bare (0001) face of ruthenium, pentakis(dimethylamido)tantalum adsorbed, 1.01 nm² periodic slab model
functional: transition-state theory on rev-vdW-DF2//r2SCAN+rVV10
remark: this method missed its lab check on desorption
Arrhenius activation energy for molecular desorption (250 °C): 1.70 eV
log10 of the molecular desorption rate constant in s⁻¹ at 150 °C: 2.9
log10 of the molecular desorption rate constant in s⁻¹ at 250 °C: 6.8
log10 of the molecular desorption rate constant in s⁻¹ at 350 °C: 9.4
log10 of the molecular desorption rate constant in s⁻¹ at 450 °C: 11.2

amorphous SiO2 with 4.1 OH per nm², isopropoxodimethylaluminium adsorbed on a full inhibitor layer of (dimethylamino)trimethylsilane (bound by SiMe3(NMe2) + H* → SiC3H9* + C2H7N; 2.8 per nm²), 1.45 nm² cell
functional: transition-state theory on HSE06-D3(BJ)//r2SCAN+rVV10
remark: not checked against measurements; one patch of a glass that a learned potential made; the slab has a lower form; with estimated vibrations
Arrhenius activation energy for molecular desorption (250 °C): 0.59 eV
log10 of the molecular desorption rate constant in s⁻¹ at 150 °C: 10.5
log10 of the molecular desorption rate constant in s⁻¹ at 250 °C: 11.9
log10 of the molecular desorption rate constant in s⁻¹ at 350 °C: 12.8

bare (110) face of tungsten, MoCl5 adsorbed on a full inhibitor layer of aniline (bound by aniline → C6H6N* + ½ H2; 2.0 per nm²), 1.48 nm² periodic slab model
functional: transition-state theory on optB88-vdW//r2SCAN+rVV10
remark: not checked against measurements; with estimated vibrations
Arrhenius activation energy for molecular desorption (400 °C): 3.45 eV
log10 of the molecular desorption rate constant in s⁻¹ at 250 °C: -14.6
log10 of the molecular desorption rate constant in s⁻¹ at 400 °C: -7.2
log10 of the molecular desorption rate constant in s⁻¹ at 550 °C: -2.5

amorphous Si3N4 with 4.3×10¹⁴ cm⁻² NH2 and 4.3×10¹⁴ cm⁻² NH, butyl(dimethylamino)dimethylsilane adsorbed, 2.33 nm² periodic slab model
functional: transition-state theory on HSE06-D3(BJ)//r2SCAN+rVV10
remark: not checked against measurements; one patch of a glass that a learned potential made; the slab has a lower form
Arrhenius activation energy for molecular desorption (250 °C): 0.81 eV
log10 of the molecular desorption rate constant in s⁻¹ at 150 °C: 9.5
log10 of the molecular desorption rate constant in s⁻¹ at 250 °C: 11.4
log10 of the molecular desorption rate constant in s⁻¹ at 350 °C: 12.6

bare (110) face of molybdenum, H2O adsorbed on a full inhibitor layer of trimethoxy(propyl)silane (bound by Si(nPr)(OMe)3 → SiC5H13O2* + CH2O* + ½ H2; 2.0 per nm²), 1.54 nm² periodic slab model
functional: transition-state theory on optB88-vdW//r2SCAN+rVV10
remark: r2SCAN+rVV10 missed its lab check on layers' densities and losses
Arrhenius activation energy for molecular desorption (250 °C): 0.38 eV
log10 of the molecular desorption rate constant in s⁻¹ at 150 °C: 11.9
log10 of the molecular desorption rate constant in s⁻¹ at 250 °C: 12.8

OH-terminated amorphous Al2O3 (7.2 OH nm⁻²), MoO2Cl2 adsorbed on a full inhibitor layer of pyrrole (bound by pyrrole + OH* → C4H4N* + H2O; 2.7 per nm²), less one molecule per cell,, 1.11 nm² periodic slab model
functional: transition-state theory on rev-vdW-DF2//r2SCAN+rVV10
remark: not checked against measurements; one patch of a glass that a learned potential made; the slab has a lower form; with estimated vibrations
Arrhenius activation energy for molecular desorption (400 °C): 0.94 eV
log10 of the molecular desorption rate constant in s⁻¹ at 250 °C: 8.2
log10 of the molecular desorption rate constant in s⁻¹ at 400 °C: 10.3
log10 of the molecular desorption rate constant in s⁻¹ at 550 °C: 11.5

amorphous HfO2 with 6.7 OH per nm², tricarbonyl(trimethylenemethane)ruthenium adsorbed on a full inhibitor layer of (dimethylamino)trimethylsilane (bound by SiMe3(NMe2) + H* → SiC3H9* + C2H7N; 2.5 per nm²), less one molecule per cell,, 1.19 nm² cell
functional: transition-state theory on rev-vdW-DF2//r2SCAN+rVV10
remark: not checked against measurements; one patch of a glass that a learned potential made; with estimated vibrations
Arrhenius activation energy for molecular desorption (250 °C): 0.55 eV
log10 of the molecular desorption rate constant in s⁻¹ at 150 °C: 11.0
log10 of the molecular desorption rate constant in s⁻¹ at 250 °C: 12.3
log10 of the molecular desorption rate constant in s⁻¹ at 350 °C: 13.1